Calculated properties

crystal, symmetry, system, theory, volume [Å³/atom]
AlB4N5, #119, -0.75% biaxial strain in the (001) plane, GFN1-xTB (tight binding), 6.8
LaAl2Si2, #164, -, PET-MAD-S 1.6 (machine-learned potential), 21.9